Calculated properties

- Mo in Im$\bar{3}$m, ordered alloy with Te substituting for 1 of 16 Mo atoms, neutral Mo$_{15}$Te supercell, space group Pm-3m, uniaxial tension along [100], transverse stresses relaxed: DFT (PBEsol) true tensile stress (at 13.8% tensile strain) 22.2 GPa, true tensile stress (at 15% tensile strain) 21.3 GPa
- ScN (scandium nitride) in Fm$\bar{3}$m, tensile axis ∥ [110], all other σ$_{ij}$ = 0: DFT (PBEsol) (remark: past the first instability in r2SCAN) true tensile stress (at 7.5% tensile strain) 24.4 GPa, true tensile stress (at 10% tensile strain) 30.3 GPa, true tensile stress (at 12.5% tensile strain) 35.1 GPa, true tensile stress (at 15% tensile strain) 39.1 GPa, true tensile stress (at 17.5% tensile strain) 42.2 GPa, true tensile stress (at 20% tensile strain) 44.4 GPa